DFT results

H at an interstitial site in low-density amorphous InGaZnO4, ρ = 5.53 g cm⁻³, 168-atom supercell, sample 3 | r²SCAN (remark: a learned potential made the glass; not checked against measurements; the RPA puts such levels lower in energy) | E_CBM − ε(+1/-1) for the lowest-energy site at each q (hydride only at q = -1): -0.94 eV | thermodynamic (+1/-1) level measured downwards from the conduction band minimum, with the site optimized separately for each charge state: -0.70 eV